Simulation summary

rev-vdW-DF2//r2SCAN+rVV10 predicts that the reaction Fe(NH3)2* + 2 Cl* → Fe vacancy + FeCl2(NH3)2(g) at a top Fe atom (originally bonded to 5 Cl) on (10-14) FeCl2 surface (lateral cell area of 1.50 nm²) (remark: not checked against measurements; includes a rearrangement of the surface; its electronic state is in doubt; the vacancy's form may be peculiar to r2SCAN+rVV10) has a desorption energy of the etch product of 1.30 eV. r2SCAN meta-GGA predicts that a Zn atom (bonded to 4 O; 3.80 Å from the defect) at an O vacancy holding one H (charge -1; as H on metal; the missing O was bonded to 4 Zn; nearest metals Zn at 1.7 Å, Zn at 2.0 Å, Zn at 2.3 Å, Zn at 2.7 Å and Zn at 3.3 Å) in gallium zinc oxide (amorphous, 1 Ga per 2 Zn) (remark: such values missed their lab check; a learned potential made the glass; it may ionize in a larger cell; metals trap two of the electrons, and in HSE06 such forms are almost never as stable as charge +1; includes a lasting rearrangement of the glass) has a quadrupole coupling C_Q of ⁶⁷Zn of 31.6 MHz and a field-gradient asymmetry η of 0.78. LC-ωPBE-D3(BJ)/SMD//B3LYP-D4 gives the aqueous cleavage of the Si-Ge bond of Si(OH)3-GeH3 (a cluster model of SiGe) by water (helped by NH3) (3 further explicit waters, etchant at 1 mol/L, associative path) (remark: this method missed its lab check; the change with temperature is unreliable; ωB97M-V's barriers for Ge and SiGe are far above those from measured etch rates) a log10 of the Eyring rate per bond in s⁻¹ (80 °C, 1 mol/L of etchant) of 2.0. r2SCAN meta-GGA predicts that an In atom (bonded to 6 O; 2.15 Å from the defect) at an O vacancy (charge +2; the missing O was bonded to 4 In; nearest metals In at 2.1 Å, In at 2.3 Å, In at 2.6 Å, In at 2.7 Å and In at 3.3 Å) in In2O3 in the amorphous phase (remark: such values missed their lab check, which had only other elements; a learned potential made the glass) has a quadrupole coupling C_Q of ¹¹⁵In of -189 MHz and a field-gradient asymmetry η of 0.31. r2SCAN meta-GGA gives Si on Hf's site next to Si on Hf's site in monoclinic HfO2 (P21/c) (in its lowest form at each charge) (remark: the supercell may bias an open shell's anisotropy; not checked against measurements) a slope of the formation energy with tensile biaxial strain in the (001) plane (charge +1, Fermi level at the valence band top) of 136 meV/% and a slope of the formation energy with tensile strain under uniaxial stress along [100] (charge +1, Fermi level at the valence band top) of 1 meV/%. r2SCAN+rVV10 gives F2 on the clean TiN(111) surface, Ti-terminated (coverage 1.08 per nm², reacted: split into 2 × F (on Ti), 1 F-F bond opened) (remark: this method missed its lab check; the slab's magnetism is unchecked; the slab's magnetism is probably much exaggerated) a reactive adsorption energy from the gas (negative if exothermic) of -11.26 eV. r2SCAN on r2SCAN+rVV10 geometries gives reacted HfCp2Me2 (split into C11H13FHf (with F from the slab, with no bond to the surface) and CH3 (on Si)) on (0001) face of beta-Si3N4 with surface densities of 6.0 nm⁻² F and 6.0 nm⁻² NH (areal coverage of 0.67 per square nanometer) (remark: other products may be lower) a shift of the vacuum level by the adsorbate (relative to the adsorbate-free surface) of -0.71 eV. r2SCAN on r2SCAN+rVV10 geometries predicts that a C atom (in a molecule with no bond to the surface; bonded to H and 2 C; one of 5 alike) of intact adsorbed benzaldehyde on Ru(0001), with a full layer of H in fcc hollows (coverage 0.99 per nm²) (remark: a charge-transfer final state, so the main line may lie higher) has a Bader charge of C (with the core hole, counting its charge) of -1.26 e and an adsorbate's gain of Bader electrons with the core hole (which overstates the charge transfer) of 0.66. r2SCAN+rVV10 predicts that a ferroelectric Pca2_1 Hf0.5Zr0.5O2(001) film sandwiched between O-terminated RuO2(100) electrodes under short-circuit conditions (8 cation planes thick, ordered alloy, rutile RuO2 strained to fit the film, abrupt single-domain model, polarization counted from cubic fluorite, with 1/2 O added and 1/2 H added for each outermost cation at its top interface, polarized away from the top interface) (remark: not checked against measurements; sensitive to spin; the film became distorted at an interface) has an out-of-plane electric field in the film (negative if it opposes the polarization) of -9.4 MV/cm. RPBE//rev-vdW-DF2 predicts that the reaction Cu(acac)2* → Cu(CH3C(O)CHC(CH2)O)(acac)* + H* on Al-terminated θ-CuAl2(001) precovered with 1.6 CH3CH(CH2)CH3 per nm² (1.83 nm² cell, acac: acetylacetonate) (remark: the surface itself rearranges; counts from the reactant's rearranged layer; the clean surface was searched harder than the layer; the clean surface's value is doubtful) has an energy of the transition state less that on the clean surface, both relative to the gas of 0.46 eV. PBEsol ΔSCF on r2SCAN+rVV10 geometries predicts that a C atom (in CH2O; bonded to 2 H and O, and to C of the surface) of reacted HCHO (turned into C2H5O (with CH3 from the slab, on Si)) on low-cristobalite SiO2 (101) facet carrying trimethylsilyloxy groups at 2.4/nm² and OH at 2.4/nm² (areal coverage of 0.61 per square nanometer) (remark: its lab check passed, but had no case like this; one of several forms of this termination; other products may be lower) has a core-level C 1s binding energy (from the vacuum level of the adsorbate-free surface, calibrated to one measured line) of 291.40 eV. PBEsol ΔSCF on r2SCAN+rVV10 geometries predicts that a Cl atom (bonded to B, and to Ge of the surface) of intact adsorbed BCl3 on clean (100) surface of germanium with p(2×2) ordering of buckled dimers (areal coverage of 0.78 per square nanometer) (remark: its lab check passed, but had no case like this; partly dissociated, with a bond stretched by over 18%; at best metastable, as a reacted form is lower) has a core-level Cl 2p3/2 binding energy (from the vacuum level of the adsorbate-free surface, calibrated to one measured line) of 203.55 eV. PBEsol on HSE06 geometries gives the B(Si)–B(Si) complex in sinoite (Si2N2O) (defect charge -1, electron spin 1/2, point symmetry ~C1) a net spin on all the B atoms of -0.02 electrons, a net spin on all the N atoms of 0.88 electrons, a net spin on all the O atoms of 0.12 electrons and a net spin on all the Si atoms of 0.02 electrons. r2SCAN+rVV10 predicts that the band of the antisymmetric C-H stretch of CH2 bonded to C and Zn (mixed with the antisymmetric C-H stretch of CH3 bonded to C; one mode per cell) at the reacting site after the step ZnEt2 → ZnEt* + Et* on bare Mo(110) (1.1 nm² cell) (remark: not checked against measurements; the product may have lower forms) has an infrared intensity (per cell, field normal to the surface) of 6.5 km/mol. HSE06 on r2SCAN geometries predicts that MgAl2O4 (Fd-3m) (spinel, (111)[11-2] shear, all other stress components relaxed) (remark: the same calculation in r2SCAN missed its lab check; in r2SCAN an instability sets in before the peak) has an ideal shear strength (estimated at r2SCAN's peak strain) of 24.6 GPa. r2SCAN meta-GGA gives an In atom (bonded to 6 O; 3.89 Å from the defect) at interstitial H (charge -1; as a hydroxyl; nearest metals In at 2.6 Å, In at 2.7 Å, In at 2.7 Å, In at 3.0 Å and In at 3.1 Å) in indium zinc oxide (amorphous, 5 In per 1 Zn) (remark: not checked against measurements; a learned potential made the glass; it may ionize in a larger cell; metals trap two of the electrons, and in HSE06 such forms are almost never as stable as charge +1; includes a lasting rearrangement of the glass; without the cell's charged background, about 0.2 eV higher per unit of positive charge; with the core hole its sign may differ) an initial-state In 1s binding-energy shift (relative to its element's mean in the defect-free film) of -0.48 eV and an initial-state In 1s binding-energy shift (relative to the same atom without the defect) of 0.02 eV. r2SCAN meta-GGA gives the V(As)–C(As) complex in zinc-blende AlAs (charge state 0) (remark: such values missed their lab check, which had only other elements; one k-point can split like atoms by about 0.3 eV) an initial-state Al 2p binding-energy shift from the perfect crystal (one atom 1.6 Å from the defect's centre) of 0.40 eV, an initial-state Al 2p binding-energy shift from the perfect crystal (mean over 2 atoms 2.8 Å from the defect's centre) of -0.05 eV, an initial-state Al 2p binding-energy shift from the perfect crystal (mean over 2 atoms 3.1 Å from the defect's centre) of 0.45 eV, an initial-state Al 2p binding-energy shift from the perfect crystal (one atom 3.9 Å from the defect's centre) of -0.08 eV, an initial-state Al 2p binding-energy shift from the perfect crystal (one atom 4.1 Å from the defect's centre) of 0.46 eV and an initial-state Al 2p binding-energy shift from the perfect crystal (one atom 5.8 Å from the defect's centre) of -0.14 eV. optB86b-vdW on r2SCAN geometries gives interstitial Ti (Ti(i)) diffusion in VN (P-6m2) (remark: not checked against measurements) an energy of the true interstitial above the lowest form, where it takes a host atom's site of 1.17 eV. r2SCAN on r2SCAN+rVV10 geometries predicts that a surface P atom (bonded to H and 3 In; 0.4 Å below the adsorbate-free surface's top heavy atom) beside the adsorbed product of the step H2O → OH* + H* (H2O dissociates at a bond to H) on bare InP(110) (coverage 0.68 per nm²) (remark: the product may have lower forms) has a Bader charge of P (ground state) of -0.17 e and a Bader charge of P (with the core hole, counting its charge) of -0.51 e. PBEsol on HSE06 geometries predicts that F on O's site next to Zr on Al's site in alpha-Al2O3 (R-3c) (charge -1, spin 1/2, about C1 symmetry, nucleus: Zr with 5 O at 2.06 to 2.37 Å and 1 F at 2.11 Å, part of the defect and with the most spin) (remark: hardly checked against measurements for such a metal; much of the isotropic part may be the PAW potential's error; the isotropic part is numerically unsure by about 3 MHz; the orbital term is left out, and may be large; the isotropic part lacks core polarization) has an isotropic ⁹¹Zr hyperfine coupling a of 31.5 MHz. r2SCAN molecular dynamics predicts that the recoil ejection of ZnCl from the surface of (10-10) facet of wurtzite-structure ZnO, bare before replacement of O by 2 Cl at 1.5 nm⁻² (E_kick = 6.541 eV away from the surface along its normal, on ZnCl as a whole incl. bridging ligands, single run, 2 Zn-O, 1 Zn-Cl and 2 Cl-Zn anchoring bonds, Zn 2.85 Å below the topmost atom, 1.34 nm² cell, 0 K, fragment tracked as kicked atoms with attached ligands, dissociated ones removed) has a kinetic energy of the departing fragment along the normal (at 165.17 fs) of 0.90 eV, a kinetic energy of the departing fragment along the normal (at 207.17 fs) of 0.59 eV and a kinetic energy of the departing fragment along the normal (at 264.17 fs) of 0.25 eV. PBEsol on rescaled r2SCAN geometries predicts that Br at a vacancy trap on the Si sublattice of RuSi (Pm-3m) (Br coordinated by 8 Ru and 6 Si) (remark: not checked against measurements; the small cell strains the interstitial, raising its energy) has a binding energy of interstitial Br to the vacancy (positive if they attract, without zero-point energy) of 6.45 eV and a binding energy of interstitial Br to the vacancy (positive if they attract, with zero-point energy from r2SCAN) of 6.47 eV. transition-state theory on RPBE with r2SCAN+rVV10's prefactor gives a single Ti adatom at a B step (with a triangular microfacet) of Os(0001) (remark: the same calculation in r2SCAN+rVV10 missed its lab check on barriers) a rate per path of descending the step by a hop (25 °C) of 0.66 s⁻¹, a rate per path of descending the step by a hop (100 °C) of 250 s⁻¹, a rate per path of descending the step by a hop (250 °C) of 220000 s⁻¹ and a rate per path of descending the step by a hop (400 °C) of 9.2e+06 s⁻¹. rev-vdW-DF2 gives subsurface interstitial Si under the Al-terminated γ-TiAl(110) surface (indices of the four-atom cell, 1.5 Si atoms/nm², most stable site up to 2.15 Å deep) (remark: a whole plane shifted sideways, so it may depend on the slab's size; metastable, as a structure with a displaced host atom lies over 1 eV lower) a vibrational frequency of Si in the fixed host (lowest of three modes) of 336 cm⁻¹, a vibrational frequency of Si in the fixed host (middle of three modes) of 357 cm⁻¹ and a vibrational frequency of Si in the fixed host (highest of three modes) of 456 cm⁻¹. HSE06 on r2SCAN geometries predicts that an O atom (bonded to 1 In and 2 Ga; 3.30 Å from the defect) at an O vacancy (charge +2; the missing O was bonded to 1 In and 2 Ga; nearest metals Ga at 2.1 Å, Ga at 2.4 Å, Ga at 2.8 Å, In at 3.2 Å and Ga at 3.4 Å) in amorphous In-Ga oxide (In:Ga = 1:2) (remark: such values missed their lab check; a learned potential made the glass; includes a lasting rearrangement of the glass; the sign means little, as η is near 1) has a quadrupole coupling C_Q of ¹⁷O of 4.26 MHz. LAK ΔSCF on r2SCAN geometries gives an O atom (neighbours Ga at 1.80 Å (which has 4 O), In at 2.08 Å (5 O), In at 2.12 Å (6 O); 4.0 Å from the defect) at an O vacancy holding two H (charge 0; as two H on metals; the missing O was bonded to 1 In and 2 Ga; nearest metals In at 1.9 Å, Ga at 2.0 Å, Ga at 2.5 Å, Ga at 3.2 Å and Ga at 3.6 Å) in a-In–Ga–Zn–O with cation ratio In:Ga:Zn = 2:3:1 (remark: not checked against measurements; a learned potential made the glass; includes a lasting rearrangement of the glass) a core-level O 1s binding-energy shift (relative to its element's mean in the defect-free film) of -0.03 eV. r2SCAN meta-GGA gives an O atom (bonded to 2 In and 1 Ga; 3.87 Å from the defect) at interstitial H (charge +1; as a hydroxyl; nearest metals In at 2.6 Å, In at 2.6 Å, Ga at 2.6 Å, Ga at 2.7 Å and In at 3.0 Å) in a-In–Ga–Zn–O with cation ratio In:Ga:Zn = 3:2:1 (remark: not checked against measurements; a learned potential made the glass; without the cell's charged background, about 0.2 eV higher per unit of positive charge; with the core hole its sign may differ) an initial-state O 1s binding-energy shift (relative to its element's mean in the defect-free film) of -0.58 eV and an initial-state O 1s binding-energy shift (relative to the same atom without the defect) of 0.22 eV. DFT (PBEsol) predicts that the band of the bend of OH bonded to two Zn (one mode per cell) at the reacting site before the step O-H* + AlMe3 → O-AlMe2* + CH4 on amorphous InGaZnO4 with 6.9 OH per nm² (1.2 nm² cell) (remark: not checked against measurements; one small patch, and a learned potential made the glass) has an infrared intensity (per cell, field normal to the surface) of 0.9 km/mol. rev-vdW-DF2 gives RuAl(110) slab with Al/Ru termination carrying adsorbed Al(CH3CH(CH2)CH3)Cl2 a shortest bond from adsorbate Al to surface Ru of 2.64 Å, a shortest bond from adsorbate Al to surface Al of 2.71 Å, a shortest bond from adsorbate Cl to surface Ru of 2.57 Å, a Al-C bond length within the adsorbate of 1.99 Å, a longest C-C bond length within the adsorbate of 1.53 Å and a C-H bond length within the adsorbate of 1.16 Å. rev-vdW-DF2 gives a single Sb atom adsorbed on Si(111) with a monolayer of H (one atop each top-layer Si atom) (remark: the same calculation in r2SCAN+rVV10 missed its lab check on barriers; the search for paths was incomplete; it has partly or wholly broken a bond of the surface) a hopping diffusion barrier in the easiest direction of 1.507 eV. r2SCAN meta-GGA predicts that ZnSe (space group F-43m) doped with Sb to 1.4×10²¹ cm⁻³ (6.25% substitution of Se) (periodically repeated neutral dopants, lattice constants fixed at the undoped r2SCAN values, no SOC) (remark: not checked against measurements; its carriers are neither clearly free nor bound; the valence band edge is ill-defined) has a calculated mean energy of the Sb p level in the gap (above the valence band edge) of 0.17 eV, a calculated bottom of the Sb p level in the gap (above the valence band edge) of -0.07 eV, a calculated top of the Sb p level in the gap (above the valence band edge) of 0.48 eV, a filling of the Sb p level in the gap of 86 % and a share on Sb of the Sb p level in the gap of 39 %. transition-state theory on RPBE with PBEsol's prefactor gives a single zirconium adatom at a close-packed step of V(110) (remark: the same calculation in r2SCAN+rVV10 missed its lab check on barriers; the saddle is unconfirmed) a rate per path of hopping along the step's foot (25 °C) of 2.6e+08 s⁻¹, a rate per path of hopping along the step's foot (100 °C) of 1.6e+09 s⁻¹, a rate per path of hopping along the step's foot (250 °C) of 1.2e+10 s⁻¹ and a rate per path of hopping along the step's foot (400 °C) of 3.9e+10 s⁻¹.